First-principles data

At the HSE level, an ordinary Si-Si bond with an additional hydrogen atom close to the interface between SiO<sub>2</sub> and fully relaxed Si<sub>0.5</sub>Ge<sub>0.5</sub>(001) (depth in Si<sub>0.5</sub>Ge<sub>0.5</sub> = 0.7 Å, relative to interface 2) (remark: one site in one model; not checked against measurements) shows an E<sub>bind</sub>(H) referenced to H interstitial 8.6 Å deep in Si<sub>0.5</sub>Ge<sub>0.5</sub>, E<sub>F</sub> at valence-band maximum of Si<sub>0.5</sub>Ge<sub>0.5</sub>, positive for binding of 0.55 eV and an E<sub>bind</sub>(H) w.r.t. H_i 8.6 Å into Si<sub>0.5</sub>Ge<sub>0.5</sub>, positive if bound, E<sub>F</sub> = E<sub>midgap</sub> of Si<sub>0.5</sub>Ge<sub>0.5</sub> of 0.36 eV.